r²SCAN run on Au (gold) (Fm-3m, cubic), osmium diffusing by the vacancy mechanism, on Au's site, paired with a vacancy of Au finished: Bader charge of Os (at the transition state) = 0.43 e, magnetic moment of Os (at the transition state) = 2.13 μB, relaxation volume (at the transition state) = -4.0 Å³, shortest Os-Au distance (at the transition state) = 2.68 Å
r²SCAN run on Pd2Si (P-62m), Os migration by the vacancy mechanism, on Pd's site, paired with a vacancy of Pd finished: Bader charge of Os (at the transition state) = -1.01 e, magnetic moment of Os (at the transition state) = 0 μB, relaxation volume (at the transition state) = -1.8 Å³, shortest Os-Si distance (at the transition state) = 2.30 Å, shortest Os-Pd distance (at the transition state) = 2.79 Å
r²SCAN run on NbB2 (niobium diboride) (P6/mmm, hexagonal), osmium interstitial migration finished: Bader charge of Os (at the transition state) = -0.62 e, magnetic moment of Os (at the transition state) = 0 μB, relaxation volume (at the transition state) = 26.7 Å³, shortest Os-B distance (at the transition state) = 2.05 Å, shortest Os-Nb distance (at the transition state) = 2.15 Å
r²SCAN run on Ti3SiC2 (P63/mmc), Os on C's site finished: Bader charge of Os = -1.60 e, magnetic moment of Os = 0 μB, relaxation volume = 19.1 Å³, shortest Os-Ti distance = 2.24 Å, shortest Os-Si distance = 2.65 Å